formula  space group  system  measured  method  remark  static dielectric constant ε_0
rhombohedral scandium yttrium gallium nitride (Sc₂YGaN₄)  R3m, #160  on the lattice of Sc2InGaN4  -  r2SCAN meta-GGA  -  41.3
trigonal NiSrSeO₆  P312, #149  at 2 GPa  -  r2SCAN meta-GGA  -  10.1
Ba4YLu3O10  C2  -  -  DFT (PBEsol)  -  17.5
trigonal Zn₂SiO₄  P3̄m1, #164  -  Zn2SiO4 (willemite, R-3): static permittivity = 6.6 (ceramic, millimetre-wave frequency)  SOGGA  -  12.0
MgGa2TeSe3  P1  -  -  r2SCAN meta-GGA  -  9.2
Mg4S5O3  R3  -  -  r2SCAN meta-GGA  -  10.9
MgPb3Ga4O10  P1  -  -  r2SCAN meta-GGA  -  14.4
triclinic bismuth oxide (Bi₄O₇)  P1̄, #2  +1.5% biaxial strain in the (100) plane  -  DFT (PBEsol)  doubtful  41.1
Bi5SbWO12  P1  +1.5% biaxial strain in the (010) plane  -  r2SCAN meta-GGA  -  39.3
Na2Ga2OSe3  C2  -  -  DFT (PBEsol)  -  11.0
rhombohedral zinc scandium indium oxide (Zn₂Sc₃InO₈)  R3̄m, #166  -  -  r2SCAN meta-GGA  -  14.2
orthorhombic MgK₂BrClI₂  Immm, #71  -  -  DFT (PBEsol)  -  9.1
rhombohedral magnesium gallium hafnium oxide (MgGa₂HfO₆)  R3, #146  +1.2% uniaxial strain along [11-20]  -  DFT (PBEsol)  -  16.2
ScNbO4  C2/c  -  -  r2SCAN meta-GGA  -  28.6
triclinic Zn₂AlSbSO₅  P1, #1  -  -  r2SCAN meta-GGA  -  14.9
monoclinic magnesium hafnium oxide (MgHfO₃)  C2/m, #12  -  -  DFT (PBEsol)  -  16.5
NaLa2TaO6  P21/c  +1% uniaxial strain along [100]  -  r2SCAN meta-GGA  -  27.3
monoclinic Al₃InP₂Sb₂  Cm, #8  -  -  DFT (PBEsol)  doubtful  13.5
tetragonal CuLaOTe  P4/nmm, #129  on the lattice of AcCuOTe  -  r2SCAN+D3(BJ)-ATM  -  23.7
rhombohedral calcium lanthanum zirconium oxide (CaLa₂ZrO₆)  R3, #146  -  -  DFT (PBEsol)  -  20.8
Na2CdSnBr6  R3  -  -  r2SCAN meta-GGA  -  15.4
hexagonal cesium copper sulfide (CsCuS)  P6₃/mmc, #194  -  -  DFT (PBEsol)  doubtful  11.5
monoclinic sodium lanthanum scandium telluride (Na₂LaScTe₄)  P2/m, #10  -  -  r2SCAN meta-GGA  -  17.3
A-type Y₂O₃  -  -  Y2O3 (cubic, Ia-3): static permittivity = 15  r2SCAN meta-GGA  -  18.8